DFT results

Compound & Case & Method & Result \\
\hline
aqueous species Sn(CH3)2(OH)–OSn(OH)2CH3 & starting structure, before any attack on the bond at the dash & ωB97M-V/SMD//B3LYP-D4 & Wiberg bond index (WBI) for the Sn-O bond to the departing group 0.64; IAO charge on the central Sn atom 1.76 e; IAO partial charge of the leaving oxygen atom -1.06 e; HOMO energy -9.970 eV; lowest unoccupied molecular orbital (LUMO) energy (state may be diffuse) 0.330 eV \\
the third transition state in the aqueous cleavage of the Sn-O bond of SnF3-OSn(OH)3 (a cluster model of SnO2) by HF2⁻ & 3 further explicit waters, etchant at 1 mol/L, a path on which the metal first binds the new group; at this point: Sn-O breaks & ωB97M-V/SMD//B3LYP-D4 & Wiberg bond index (WBI) for the Sn-O bond to the departing group 0.14; IAO charge on the central Sn atom 2.11 e; IAO partial charge of the leaving oxygen atom -0.91 e \\
second transition structure along the aqueous pathway for H3O⁺-assisted Sn–O scission by HF in SnO2 modeled as a SnF3-OSn(OH)3 cluster & 3 further explicit waters, etchant at 1 mol/L, its parts already together, a path on which the metal first binds the new group; at this point: Sn-O breaks & ωB97M-V/SMD//B3LYP-D4 & Wiberg bond index (WBI) for the Sn-O bond to the departing group 0.09; IAO charge on the central Sn atom 2.12 e; IAO partial charge of the leaving oxygen atom -0.90 e \\